DFT results

| compound | symmetry | functional | result |
|---|---|---|---|
| CrMg$_{2}$N$_{4}$Ta | P2/m | DFT-r2SCAN | elastic constant C$_{44}$ 136 GPa; elastic constant C$_{55}$ 142 GPa; elastic constant C$_{66}$ 180 GPa; elastic constant C$_{15}$ -3.7 GPa; elastic constant C$_{25}$ -13.9 GPa; elastic constant C$_{35}$ -6.9 GPa |
| NiPY | P$\bar{6}$m2 | DFT-r2SCAN | elastic constant C$_{11}$ 257 GPa; elastic constant C$_{12}$ 107 GPa; elastic constant C$_{13}$ 78.3 GPa; elastic constant C$_{33}$ 179 GPa; elastic constant C$_{44}$ 71.6 GPa |
| Y2GeSi | Amm2 | DFT-r2SCAN | elastic constant C$_{44}$ 60.1 GPa; elastic constant C$_{55}$ 46.5 GPa; elastic constant C$_{66}$ 101 GPa |
| InZn$_{3}$Zr$_{2}$ | Fmmm | DFT-r2SCAN | elastic constant C$_{44}$ 76.9 GPa; elastic constant C$_{55}$ 81.4 GPa; elastic constant C$_{66}$ 77.3 GPa |
| CoF$_{6}$Sn | R$\bar{3}$ | r2SCAN+U | elastic constant C$_{15}$ -3.2 GPa |
| O$_{9}$Re$_{2}$V | Cmc2$_{1}$ | r2SCAN+U+rVV10 | elastic constant C$_{44}$ 22.4 GPa; elastic constant C$_{55}$ 25.8 GPa; elastic constant C$_{66}$ 29.7 GPa |
| triclinic C8H8AgN3O3 | P-1, no. 2 | r2SCAN+rVV10 | elastic constant C$_{44}$ 11.4 GPa; elastic constant C$_{55}$ 5.2 GPa; elastic constant C$_{66}$ 4.4 GPa; elastic constant C$_{14}$ 2.9 GPa; elastic constant C$_{15}$ 1.0 GPa; elastic constant C$_{16}$ 1.5 GPa |
| AgAu$_{6}$Ba$_{12}$ | Im$\bar{3}$ | DFT-r2SCAN | elastic constant C$_{11}$ 25.3 GPa; elastic constant C$_{12}$ 8.0 GPa; elastic constant C$_{44}$ 2.4 GPa |
| osmium disilicide | C2/m | DFT-r2SCAN | elastic constant C$_{44}$ 155 GPa; elastic constant C$_{55}$ 154 GPa; elastic constant C$_{66}$ 126 GPa; elastic constant C$_{15}$ 5.8 GPa; elastic constant C$_{25}$ 17.5 GPa; elastic constant C$_{35}$ -11.1 GPa |
| Ti3Nb | Pmmn | DFT-r2SCAN | elastic constant C$_{44}$ 27.2 GPa; elastic constant C$_{55}$ 5.9 GPa; elastic constant C$_{66}$ 36.0 GPa |
| InLa$_{2}$Ni$_{2}$ | Pbam | DFT-r2SCAN | elastic constant C$_{11}$ 85.5 GPa; elastic constant C$_{12}$ 51.2 GPa; elastic constant C$_{13}$ 49.7 GPa; elastic constant C$_{22}$ 94.3 GPa; elastic constant C$_{23}$ 58.7 GPa; elastic constant C$_{33}$ 92.5 GPa |
| SeTi$_{3}$ | Cmcm | DFT-r2SCAN | elastic constant C$_{44}$ 74.5 GPa; elastic constant C$_{55}$ 74.0 GPa; elastic constant C$_{66}$ 63.9 GPa |
| AlC$_{2}$Hf$_{4}$ | Cmcm | DFT-r2SCAN | elastic constant C$_{44}$ 92.9 GPa; elastic constant C$_{55}$ 140 GPa; elastic constant C$_{66}$ 161 GPa |
| BBiO$_{4}$Sr | P2$_{1}$/c | DFT-r2SCAN | elastic constant C$_{46}$ -1.4 GPa |
| Ag$_{3}$AuSr$_{2}$ | Cm | DFT-r2SCAN | elastic constant C$_{44}$ 21.2 GPa; elastic constant C$_{55}$ 22.5 GPa; elastic constant C$_{66}$ 20.2 GPa; elastic constant C$_{15}$ 5.9 GPa; elastic constant C$_{25}$ 13.3 GPa; elastic constant C$_{35}$ 2.5 GPa |
| SrRh12Si6 | R-3m | DFT-r2SCAN | elastic constant C$_{11}$ 271 GPa; elastic constant C$_{12}$ 136 GPa; elastic constant C$_{13}$ 105 GPa; elastic constant C$_{33}$ 286 GPa; elastic constant C$_{44}$ 53.0 GPa; elastic constant C$_{14}$ -26.8 GPa |
| CaGa$_{2}$O$_{12}$Se$_{4}$ | P$\bar{1}$ | DFT-r2SCAN | elastic constant C$_{44}$ 41.8 GPa; elastic constant C$_{55}$ 39.5 GPa; elastic constant C$_{66}$ 38.2 GPa; elastic constant C$_{14}$ -5.8 GPa; elastic constant C$_{15}$ 0.2 GPa; elastic constant C$_{16}$ 7.2 GPa |
| Co$_{2}$IrW | Cmcm | DFT-r2SCAN | elastic constant C$_{11}$ 487 GPa; elastic constant C$_{12}$ 214 GPa; elastic constant C$_{13}$ 171 GPa; elastic constant C$_{22}$ 504 GPa; elastic constant C$_{23}$ 132 GPa; elastic constant C$_{33}$ 525 GPa |
| C10H13NO6 | P1 | r2SCAN+rVV10 | elastic constant C$_{45}$ -1.1 GPa; elastic constant C$_{46}$ 1.0 GPa; elastic constant C$_{56}$ 0.1 GPa |
| o-MAX AlC$_{2}$Mo$_{2}$Sc | - | DFT-r2SCAN | elastic constant C$_{11}$ 288 GPa; elastic constant C$_{12}$ 174 GPa; elastic constant C$_{13}$ 148 GPa; elastic constant C$_{33}$ 338 GPa; elastic constant C$_{44}$ 145 GPa |
| RbTi2(PO4)3 | R-3c | DFT-r2SCAN | elastic constant C$_{11}$ 178 GPa; elastic constant C$_{12}$ 72.7 GPa; elastic constant C$_{13}$ 109 GPa; elastic constant C$_{33}$ 241 GPa; elastic constant C$_{44}$ 85.8 GPa; elastic constant C$_{14}$ -11.7 GPa |
| GaRbS$_{2}$ | C2/c | r2SCAN+rVV10 | elastic constant C$_{46}$ 0.0 GPa |
| CaFe2Si2 | I4/mmm | DFT-r2SCAN | elastic constant C$_{11}$ 158 GPa; elastic constant C$_{12}$ 63.8 GPa; elastic constant C$_{13}$ 56.2 GPa; elastic constant C$_{33}$ 173 GPa; elastic constant C$_{44}$ 80.0 GPa; elastic constant C$_{66}$ 79.2 GPa |
| Ag$_{2}$GeMnTe$_{4}$ | I$\bar{4}$2m | r2SCAN+rVV10 | elastic constant C$_{11}$ 56.4 GPa; elastic constant C$_{12}$ 41.5 GPa; elastic constant C$_{13}$ 40.2 GPa; elastic constant C$_{33}$ 58.3 GPa; elastic constant C$_{44}$ 17.4 GPa; elastic constant C$_{66}$ 19.3 GPa |